Computed values

## Ta4Co2B (tantalum cobalt boride) (#227)
GGA-PBE results
lattice constant a: 11.76 Å

## high-temperature trivanadium pentoxide (#15), biaxial ε∥ = -3%, (001) plane
LDA results
magnetic moment: 0.49 μB/atom